{"compound": "LiV2O5", "space_group": "Pmn21", "method": "r²SCAN+U", "largest spin moment within a sphere [μB]": 0.64, "best other order less best altermagnet [meV per magnetic atom]": -19}
{"compound": "AgTi4S8", "space_group": "R-3m", "method": "DFT-r2SCAN", "elastic constant (C11) [GPa]": 139, "elastic constant (C12) [GPa]": 34.8, "elastic constant (C13) [GPa]": 19.5, "elastic constant (C33) [GPa]": 45.0, "elastic constant (C44) [GPa]": 2.2, "elastic constant (C14) [GPa]": -1.3}
{"compound": "V2IrSi", "space_group": "Immm", "method": "DFT-r2SCAN", "states at the Fermi level per eV per atom of its element (V 3d)": 0.73, "states at the Fermi level per eV per atom of its element (Ir 5d)": 0.41, "states at the Fermi level per eV per atom of its element (Si 3p)": 0.088}
{"compound": "KNaSe5", "space_group": "Cm", "method": "r²SCAN+rVV10 shifted to the HSE06 gap", "refractive index at long wavelengths": 3.07, "electronic permittivity": 9.45, "refractive index at 589 nm": 3.97, "birefringence at long wavelengths": 0.607, "birefringence at 589 nm": 1.248, "onset of direct absorption at 1 per μm [eV]": 1.68}
{"compound": "Sr8In2Sn", "space_group": "C2/m", "method": "DFT-r2SCAN", "formation energy [eV per atom]": -0.43}
{"compound": "AuInSnS3", "space_group": "Cmcm", "method": "DFT-r2SCAN", "elastic constant (C44) [GPa]": 15.0, "elastic constant (C55) [GPa]": 25.8, "elastic constant (C66) [GPa]": 24.9}
{"compound": "NH4YbP2O7", "space_group": "P21/c", "method": "DFT-r2SCAN", "net magnetic moment [μB per atom]": 0.07}
{"compound": "NpSi3", "space_group": "Pm-3m", "method": "DFT-r2SCAN", "absorption of a small sphere in water (400 to 700 nm) [μm²/μm³]": 10, "absorption of a small sphere in water (700 to 1350 nm) [μm²/μm³]": 2.0}
{"compound": "MgZr2Al", "space_group": "P4/mmm", "method": "DFT-r2SCAN", "theoretical band gap [eV]": 0.00}
{"compound": "LiSr6Ru2O12", "space_group": "C2/m", "method": "DFT-r2SCAN", "nearest neighbours (Ru–O) [Å]": 1.85, "nearest neighbours (Li–O) [Å]": 1.97, "nearest neighbours (Sr–O) [Å]": 2.35}
{"compound": "LaPd4B", "space_group": "P6/mmm", "method": "DFT-r2SCAN", "electrons per atom (filled shells, B 2p)": 2.3, "band centre from the Fermi level (filled shells, B 2p) [eV]": -4.60}
{"compound": "ScRuPdAl", "space_group": "F-43m", "method": "DFT-r2SCAN", "elastic constant (C11) [GPa]": 280, "elastic constant (C12) [GPa]": 110, "elastic constant (C44) [GPa]": 82.6}
{"compound": "Ba4Mn2O7", "space_group": "Cmce", "method": "r²SCAN+U", "elastic constant (C11) [GPa]": 170, "elastic constant (C12) [GPa]": 61.5, "elastic constant (C13) [GPa]": 66.6, "elastic constant (C22) [GPa]": 158, "elastic constant (C23) [GPa]": 52.5, "elastic constant (C33) [GPa]": 164}
{"compound": "BeInPO4", "space_group": "Pna21", "method": "DFT-r2SCAN", "distance to the next valence band [eV]": 0.05}
{"compound": "C11H12Cl2N2S2", "space_group": "Fdd2", "method": "r²SCAN+rVV10", "field gradient Vzz (N) [×10²¹ V/m²]": 2.29, "field gradient's asymmetry (N)": 0.50, "quadrupole coupling size (N) [MHz]": 1.13, "highest NQR line (N) [MHz]": 0.989, "field gradient Vzz (S) [×10²¹ V/m²]": -20.6, "field gradient's asymmetry (S)": 0.90}
{"compound": "Zr2Fe2Ge2C", "space_group": "C2/m", "method": "DFT-r2SCAN", "mean Bader basin volume (Zr) [Å³]": 13.9, "mean Bader basin volume (Fe) [Å³]": 11.8, "mean Bader basin volume (Ge) [Å³]": 19.6, "mean Bader basin volume (C) [Å³]": 12.6}